* rhombohedral GaInZnO4 in R3m, substitutional Fe impurity at the In site (FeIn), ordered model, charge +1, 4 unpaired electrons, no free-carrier scattering, 1e20 defects/cm³: HSE06 (partly with r2SCAN force constants) + T-matrix and Boltzmann transport (remark: the same calculation in r2SCAN missed its lab check on dopants that give free carriers; the defect's scattering is probably a little low; leaves out scattering by the defect's spin or reorientation; the change in the bonds probably reaches beyond the atoms calculated; the real, disordered material conducts heat much less well) ⟨τph-def⁻¹⟩ at 0.5 THz 0.024 ns⁻¹, ⟨τph-def⁻¹⟩ at 1 THz 0.37 ns⁻¹, ⟨τph-def⁻¹⟩ at 1.5 THz 1.9 ns⁻¹, ⟨τph-def⁻¹⟩ at 2 THz 5.3 ns⁻¹, ⟨τph-def⁻¹⟩ at 3 THz 50 ns⁻¹, ⟨τph-def⁻¹⟩ at 4 THz 70 ns⁻¹
* pristine Rh(111), C atom (bonded to 3 C, and to Rh of the surface) of intact adsorbed Pt(MeCp)Me3, coverage 1.01 per nm²: RPBE ΔSCF on r2SCAN+rVV10 geometries (remark: its lab check passed, but had no case like this; partly dissociated, with a bond stretched by over 18%) C 1s BE (vs. EF, one-point calibration to experiment) 283.66 eV
* pristine Ru(0001), Co atom (bonded to 4 C and Co, and to 2 Ru of the surface; one of 2 alike) of intact adsorbed dicobalt hexacarbonyl tert-butylacetylene, coverage 0.63 per nm²: r2SCAN+rVV10 (remark: partly dissociated, with a bond stretched by over 18%) smallest bond length d(Co–C) 1.75 Å, Co-C bond length (max) 2.01 Å, Co–Co bond length 2.63 Å, shortest Co–Ru bond length to the surface 2.58 Å, largest Co(adsorbate)–Ru(surface) bond distance 2.63 Å, vertical distance above the highest heavy atom of the adsorbate-free surface 2.3 Å
* clean (-111)-oriented monoclinic HfO2 surface, N atom (in C2H6N; bonded to 2 C, and to Hf of the surface) of the adsorbed product of the step SiH(NMe2)3 → SiH(NMe2)2* + NMe2*, coverage 0.76 per nm²: r2SCAN ΔSCF on r2SCAN+rVV10 geometries (remark: not checked against measurements; the product may have lower forms) N 1s CLS (ref.: N bonded to 2 C and Si in SiH(NMe2)3 gas) -1.56 eV, N 1s core-level shift in the initial-state approximation, referenced to N bonded to 2 C and Si in gaseous HSi(NMe2)3 -0.02 eV, screening contribution to the N 1s binding-energy shift relative to N bonded to 2 C and Si in tris(dimethylamino)silane vapour -1.54 eV